DFT results

## ZnTi2N3 (space group R3m)
r²SCAN results
K0: 236 GPa

## hexagonal FeNi3 (space group P6_3/mmc)
r²SCAN results
K0: 212 GPa